Simulation summary

formula  case  functional  remark  result
(110)-oriented aluminum with 4.4 × 10¹⁴ oxygen atoms/cm² added to its bare surface  recoil ejection of AlO from the surface, AlO incl. shared ligands, outward surface-normal recoil of 11.85 eV (one trajectory), 1 Al-Al, 3 Al-O, 1 O-Al surface bonds, Al 0.94 Å below the top atom, 0.90 nm² cell, 0 K  r2SCAN molecular dynamics  -  angle of its flight from the normal (as the Al2O comes clear) 28 degrees; kinetic energy of its lateral motion (as the Al2O comes clear) 0.15 eV; kinetic energy of its rotation and vibration (as the Al2O comes clear) 1.95 eV; kinetic energy of the slab (as the Al2O comes clear) 1.83 eV; largest displacement in the slab (as the Al2O comes clear) 2.27 Å
non-crystalline HfO2 bearing 6.7 OH nm⁻², then with Br in place of OH at 6.7 nm⁻²  recoil ejection of HfBr2 from the surface, centre-of-mass kick of 11.31 eV on HfBr2 along the outward normal, anchored by 2 Hf-O and 1 Hf-Br bonds, Hf lying 2.07 Å under the highest atom, 1.19 nm² cell, 0 K, one trajectory  r2SCAN molecular dynamics  may be off, as the trajectory didn't conserve energy well; a learned potential made the glass  angle of its flight from the normal (as the HfBr3O comes clear) 14 degrees; kinetic energy of its lateral motion (as the HfBr3O comes clear) 0.13 eV; kinetic energy of its rotation and vibration (as the HfBr3O comes clear) 1.17 eV; kinetic energy of the slab (as the HfBr3O comes clear) 0.72 eV; largest displacement in the slab (as the HfBr3O comes clear) 0.76 Å
(110)-oriented molybdenum with 7.2 × 10¹⁴ nitrogen atoms/cm² added to its bare surface  recoil ejection of MoN from the surface, MoN incl. shared ligands, outward surface-normal recoil of 16.71 eV (one trajectory), 10 Mo-Mo, 1 Mo-N, 2 N-Mo surface bonds, Mo 1.01 Å below the top atom, 0.84 nm² cell, 0 K  r2SCAN molecular dynamics  -  angle of its flight from the normal (as the Mo comes clear) 23 degrees; kinetic energy of its lateral motion (as the Mo comes clear) 0.44 eV; kinetic energy of the slab (as the Mo comes clear) 1.77 eV; largest displacement in the slab (as the Mo comes clear) 1.48 Å
monolayer of MoS2, then modified (added O: 8.6 per nm²)  recoil ejection of SO from the surface, kick along the outward normal to the group SO as a whole, which has 2 S-O bonds to the surface and whose S lies 3.25 Å below the highest atom, 1.40 nm² cell at 0 K, one trajectory after a recoil of 3.075 eV  r2SCAN molecular dynamics  may be off, as the trajectory didn't conserve energy well  angle of its flight from the normal (as the SO2 comes clear) 33 degrees; kinetic energy of its lateral motion (as the SO2 comes clear) 0.10 eV; kinetic energy of its rotation and vibration (as the SO2 comes clear) 0.17 eV; kinetic energy of the slab (as the SO2 comes clear) 1.42 eV; largest displacement in the slab (as the SO2 comes clear) 2.51 Å